Within r2SCAN+rVV10, AlInPO5 (P1) (remark: doubtful: it includes the strain energy of another functional's geometry) is found to have a ΔE_mix vs. P-1 In2PO5 and P-1 Al2PO5 of -20.66 meV per atom.
The (0001) surface of trigonal Te (P3221) (21.8 Å film) was studied in GGA-PBEsol, where its work function equals 4.56 eV. As measured, Te (hexagonal, P3121) has a work function of 4.95 eV.
Within LDA, a neutral C vacancy in Mo2GaC MAX phase (P63/mmc) (32-atom cell) is found to have an average DOS within approximately ±0.4 eV of the Fermi level of 0.535 states/eV per atom.
Within GGA-PBE, a neutral Sn vacancy in SnGeO4 (Pnc2) (24-atom cell) is found to have a mean radial shift ⟨Δr⟩ of the defect's first neighbours (negative if inward) of 0.029 Å and a maximum host-atom displacement Δr_max of 0.185 Å.